Simulation summary

When an O atom (bonded to 2 Ga and 1 Zn; 3.09 Å from the defect) at interstitial H (charge -1; as H on metal; nearest metals Zn at 1.6 Å, Ga at 1.9 Å, Ga at 3.0 Å, Ga at 3.1 Å and Ga at 3.2 Å) in amorphous multicomponent oxide with In, Ga and Zn cations in a mole ratio of 1:2:1 is calculated with HSE06 on r²SCAN geometries (remark: such values missed their lab check; a learned potential made the glass; usually not the lowest form at this charge; the sign means little, as η is near 1), the quadrupole coupling C_Q of ¹⁷O is 5.25 MHz.
We ran HSE06 on r²SCAN geometries on an O atom (bonded to 2 Ga and 1 Zn; 2.82 Å from the defect) at an O vacancy (charge 0; the missing O was bonded to 2 Ga and 1 Zn; nearest metals Ga at 1.4 Å, Ga at 1.5 Å, Zn at 2.1 Å, Zn at 3.1 Å and Ga at 3.1 Å) in Ga-Zn-O in the amorphous phase (Ga:Zn at. ratio 2:1) (remark: such values missed their lab check; a learned potential made the glass) and found that its quadrupole coupling C_Q of ¹⁷O is 6.30 MHz.
When an O atom (bonded to 3 In; 3.33 Å from the defect) at interstitial H (charge -1; as a hydroxyl; nearest metals Ga at 2.4 Å, Ga at 2.5 Å, Ga at 2.5 Å, In at 2.9 Å and Ga at 3.2 Å) in In-Ga-O in the amorphous phase (In:Ga at. ratio 1:2) is calculated with LAK on r²SCAN geometries (remark: such values missed their lab check; a learned potential made the glass; metals trap two of the electrons, and in HSE06 such forms are almost never as stable as charge +1), the quadrupole coupling C_Q of ¹⁷O is 5.49 MHz.
We ran r2SCAN on an O atom (bonded to 2 In and 2 Zn; to 3 In and 1 Zn without the defect; 2.52 Å from the defect) at interstitial H (charge +1; as a hydroxyl; nearest metals Zn at 2.3 Å, Zn at 2.4 Å, In at 2.5 Å, Zn at 2.5 Å and Zn at 2.6 Å) in In-Zn-O in the amorphous phase (In:Zn at. ratio 1:2) (remark: such values missed their lab check; a learned potential made the glass) and found that its quadrupole coupling C_Q of ¹⁷O is -1.08 MHz and its field-gradient asymmetry η is 0.67.
When an O atom (bonded to 2 In and 1 Ga; 3.37 Å from the defect) at an O vacancy with one H 2.0 Å away (charge -1; as H on metal; the missing O was bonded to 3 In and 1 Ga; the metals nearest to the vacant site are Ga at 1.8 Å, In at 1.8 Å, In at 2.2 Å, In at 2.4 Å and Ga at 3.8 Å) in amorphous In-Ga-Zn oxide (In:Ga:Zn = 3:2:1) is calculated with HSE06 on r²SCAN geometries (remark: such values missed their lab check; a learned potential made the glass; it may ionize in a larger cell; metals trap two of the electrons, and in HSE06 such forms are almost never as stable as charge +1), the quadrupole coupling C_Q of ¹⁷O is 6.31 MHz.
We ran r2SCAN on an O atom (bonded to 4 Zn; 2.95 Å from the defect) at an O vacancy holding one H (charge +1; as H on metal; the missing O was bonded to 4 Zn; nearest metals Zn at 1.9 Å, Zn at 2.0 Å, Zn at 2.1 Å, Zn at 2.1 Å and Zn at 3.5 Å) in amorphous In-Zn oxide (In:Zn = 1:5) (remark: such values missed their lab check; a learned potential made the glass) and found that its quadrupole coupling C_Q of ¹⁷O is 2.27 MHz and its field-gradient asymmetry η is 0.67.
When an O atom (bonded to 4 In; 2.35 Å from the defect) at an O vacancy (charge 0; the missing O was bonded to 4 In; nearest metals In at 2.0 Å, In at 2.0 Å, In at 2.5 Å, In at 2.6 Å and In at 3.3 Å) in In-Zn-O in the amorphous phase (In:Zn at. ratio 2:1) is calculated with HSE06 on r²SCAN geometries (remark: such values missed their lab check; a learned potential made the glass; it may ionize in a larger cell; includes a lasting rearrangement of the glass), the quadrupole coupling C_Q of ¹⁷O is 2.48 MHz.
We ran r2SCAN on an O atom (bonded to 2 In and 1 Ga; 2.66 Å from the defect) at an O vacancy with one H 2.5 Å away (charge -1; as H on metal; the missing O was bonded to 3 In; the metals nearest to the vacant site are In at 1.6 Å, In at 1.9 Å, In at 2.2 Å, Ga at 3.2 Å and In at 3.5 Å) in In-Ga-O in the amorphous phase (In:Ga at. ratio 1:1) (remark: such values missed their lab check; a learned potential made the glass; metals trap two of the electrons, and in HSE06 such forms are almost never as stable as charge +1) and found that its quadrupole coupling C_Q of ¹⁷O is 5.31 MHz and its field-gradient asymmetry η is 0.56.
When an O atom (bonded to 2 Ga and 1 Zn; 2.96 Å from the defect) at an O vacancy holding two H (charge +2; as one H on metal and a hydroxyl; the missing O was bonded to 2 Ga and 1 Zn; nearest metals Ga at 1.7 Å, Zn at 2.0 Å, Ga at 2.9 Å, Zn at 3.0 Å and Ga at 3.3 Å) in Ga-Zn-O in the amorphous phase (Ga:Zn at. ratio 1:5) is calculated with LAK on r²SCAN geometries (remark: such values missed their lab check; a learned potential made the glass), the quadrupole coupling C_Q of ¹⁷O is 4.72 MHz.
When an O atom (bonded to 2 Ga and 1 Zn at 1.84 to 2.03 Å) in Ga-Zn-O in the amorphous phase (Ga:Zn at. ratio 1:1) (melt-quench model no. 8, without defects) is calculated with r2SCAN (remark: such values missed their lab check; a learned potential made the glass), the quadrupole coupling C_Q of ¹⁷O is 5.46 MHz and the field-gradient asymmetry η is 0.48.
When an O atom (bonded to 1 In and 2 Ga; 3.06 Å from the defect) at interstitial H (charge +1; as a hydroxyl; nearest metals Ga at 2.3 Å, Ga at 2.5 Å, Ga at 2.6 Å, Ga at 2.7 Å and Ga at 2.9 Å) in amorphous In-Ga oxide (In:Ga = 1:5) is calculated with LAK on r²SCAN geometries (remark: such values missed their lab check; a learned potential made the glass), the quadrupole coupling C_Q of ¹⁷O is 5.49 MHz.
When an O atom (bonded to 2 In and 2 Zn; 2.97 Å from the defect) at an O vacancy (charge +2; the missing O was bonded to 1 In, 1 Ga and 1 Zn; nearest metals Ga at 1.8 Å, Zn at 2.1 Å, In at 2.4 Å, Zn at 3.3 Å and In at 3.4 Å) in amorphous multicomponent oxide with In, Ga and Zn cations in a mole ratio of 5:1:3 is calculated with r2SCAN (remark: such values missed their lab check; a learned potential made the glass), the quadrupole coupling C_Q of ¹⁷O is 3.71 MHz and the field-gradient asymmetry η is 0.73.
We ran HSE06 on r²SCAN geometries on an O atom (bonded to 2 In and 1 Ga; 2.97 Å from the defect) at interstitial H (charge +1; as a hydroxyl; nearest metals In at 2.7 Å, Zn at 2.7 Å, Zn at 2.8 Å, In at 2.8 Å and In at 2.9 Å) in amorphous multicomponent oxide with In, Ga and Zn cations in a mole ratio of 4:1:1 (remark: such values missed their lab check; a learned potential made the glass) and found that its quadrupole coupling C_Q of ¹⁷O is 5.14 MHz.
When an O atom (bonded to 2 In and 2 Ga at 1.89 to 2.49 Å) in In-Ga-O in the amorphous phase (In:Ga at. ratio 2:1) (melt-quench model no. 6, without defects) is calculated with HSE06 on r²SCAN geometries (remark: such values missed their lab check; a learned potential made the glass), the quadrupole coupling C_Q of ¹⁷O is 3.51 MHz.
When an O atom (bonded to 2 In and 1 Ga; 3.53 Å from the defect) at an O vacancy holding two H (charge 0; as one H on metal and a hydroxyl; the missing O was bonded to 3 In; nearest metals In at 2.0 Å, In at 2.2 Å, In at 2.3 Å, Zn at 3.0 Å and In at 3.2 Å) in glassy InGaZnO4 is calculated with r2SCAN (remark: such values missed their lab check; a learned potential made the glass; includes a lasting rearrangement of the glass), the quadrupole coupling C_Q of ¹⁷O is 5.49 MHz and the field-gradient asymmetry η is 0.34.
We ran HSE06 on r²SCAN geometries on an O atom (neighbours Ga at 1.86 Å (which has 4 O), Ga at 1.89 Å (4 O), Ga at 1.98 Å (4 O); 1.81 Å from the defect) at an O vacancy (charge +2; the missing O was bonded to 3 Ga; nearest metals Ga at 1.8 Å, Ga at 2.4 Å, Ga at 2.6 Å, Ga at 2.9 Å and Ga at 3.3 Å) in Ga-Zn-O in the amorphous phase (Ga:Zn at. ratio 5:1) (remark: such values missed their lab check; a learned potential made the glass; includes a lasting rearrangement of the glass) and found that its quadrupole coupling C_Q of ¹⁷O is 5.96 MHz and its field-gradient asymmetry η is 0.38.
We ran HSE06 on r²SCAN geometries on an O atom (of a hydroxyl; neighbours In at 2.19 Å (which has 5 O), In at 2.31 Å (6 O), In at 2.47 Å (5 O); H at 0.974 Å; 0.97 Å from the defect) at interstitial H (charge +1; as a hydroxyl; nearest metals In at 2.6 Å, In at 2.7 Å, In at 3.1 Å, In at 3.3 Å and In at 3.4 Å) in glassy In2O3 (remark: such values missed their lab check; a learned potential made the glass; includes a lasting rearrangement of the glass) and found that its quadrupole coupling C_Q of ¹⁷O is -5.99 MHz and its field-gradient asymmetry η is 0.64.
When an O atom (bonded to 2 Ga and 1 Zn; 3.88 Å from the defect) at interstitial H (charge -1; as a hydroxyl; nearest metals Ga at 2.3 Å, In at 2.7 Å, In at 2.8 Å, In at 3.1 Å and Ga at 3.2 Å) in amorphous multicomponent oxide with In, Ga and Zn cations in a mole ratio of 2:3:1 is calculated with HSE06 on r²SCAN geometries (remark: such values missed their lab check; a learned potential made the glass; it may ionize in a larger cell; metals trap two of the electrons, and in HSE06 such forms are almost never as stable as charge +1), the quadrupole coupling C_Q of ¹⁷O is 5.48 MHz.
We ran HSE06 on r²SCAN geometries on an O atom (bonded to 4 In at 2.07 to 2.26 Å) in In-Zn-O in the amorphous phase (In:Zn at. ratio 5:1) (melt-quench model no. 3, without defects) (remark: such values missed their lab check; a learned potential made the glass) and found that its quadrupole coupling C_Q of ¹⁷O is -1.87 MHz.
When an O atom (bonded to 1 In, 1 Ga and 1 Zn; 3.70 Å from the defect) at an O vacancy with one H 2.9 Å away (charge -1; as H on metal; the missing O was bonded to 2 In, 1 Ga and 1 Zn; the metals nearest to the vacant site are Ga at 1.4 Å, In at 2.0 Å, In at 2.2 Å, Zn at 2.4 Å and Ga at 3.2 Å) in amorphous multicomponent oxide with In, Ga and Zn cations in a mole ratio of 3:1:1 is calculated with LAK on r²SCAN geometries (remark: such values missed their lab check; a learned potential made the glass; the structure isn't a minimum in HSE06; it may ionize in a larger cell; metals trap two of the electrons, and in HSE06 such forms are almost never as stable as charge +1), the quadrupole coupling C_Q of ¹⁷O is 4.96 MHz.
When an O atom (neighbours Ga at 1.91 Å (which has 5 O), Zn at 2.12 Å (4 O), In at 2.12 Å (5 O), In at 2.37 Å (6 O); 2.41 Å from the defect) at an O vacancy (charge +2; the missing O was bonded to 2 Ga and 1 Zn; nearest metals Ga at 1.9 Å, Zn at 2.1 Å, Ga at 2.6 Å, Ga at 3.4 Å and Ga at 3.4 Å) in amorphous In-Ga-Zn oxide (In:Ga:Zn = 1:4:1) is calculated with HSE06 on r²SCAN geometries (remark: such values missed their lab check; a learned potential made the glass; includes a lasting rearrangement of the glass), the quadrupole coupling C_Q of ¹⁷O is 2.75 MHz and the field-gradient asymmetry η is 0.44.
We ran HSE06 on r²SCAN geometries on an O atom (bonded to 3 In; 2.66 Å from the defect) at an O vacancy with one H 3.6 Å away (charge -1; as H on metal; the missing O was bonded to 3 In and 1 Zn; the metals nearest to the vacant site are In at 1.7 Å, In at 2.0 Å, In at 2.3 Å, In at 3.5 Å and In at 3.9 Å) in amorphous In-Ga-Zn oxide (In:Ga:Zn = 10:1:1) (remark: such values missed their lab check; a learned potential made the glass; it may ionize in a larger cell; metals trap two of the electrons, and in HSE06 such forms are almost never as stable as charge +1) and found that its quadrupole coupling C_Q of ¹⁷O is 5.36 MHz.
We ran HSE06 on r²SCAN geometries on an O atom (bonded to 1 In and 3 Zn; 3.58 Å from the defect) at interstitial H (charge -1; as H on metal; nearest metals Zn at 1.9 Å, In at 1.9 Å, Zn at 2.2 Å, Zn at 2.5 Å and Zn at 3.2 Å) in amorphous multicomponent oxide with In, Ga and Zn cations in a mole ratio of 1:1:4 (remark: such values missed their lab check; a learned potential made the glass; usually not the lowest form at this charge; includes a lasting rearrangement of the glass; the sign means little, as η is near 1) and found that its quadrupole coupling C_Q of ¹⁷O is -2.69 MHz.
When an O atom (bonded to 3 In; 2.71 Å from the defect) at an O vacancy (charge 0; the missing O was bonded to 4 In; nearest metals In at 1.7 Å, In at 2.2 Å, In at 2.4 Å, In at 2.8 Å and In at 3.3 Å) in amorphous In-Ga oxide (In:Ga = 3:1) is calculated with HSE06 on r²SCAN geometries (remark: such values missed their lab check; a learned potential made the glass; it may ionize in a larger cell), the quadrupole coupling C_Q of ¹⁷O is 5.15 MHz.